Simulation summary

Formula & Space group & System & Theory & Result \\
\hline
KLi2ScSb2 & C2/m & - & PET-OMat-S (machine-learned potential) & shear modulus (Hill average) 17.49 GPa; Young's modulus (Hill average) 42.78 GPa; Poisson's ratio (Hill average) 0.223; longitudinal speed of sound in a polycrystal 3.676 km/s; transverse speed of sound in a polycrystal 2.195 km/s; elastic Debye temperature 244.0 K \\
Fr2ThI6 & P-3m1 & (10-10) surface, 21.8 Å film & TASK & ionization potential 5.97 eV \\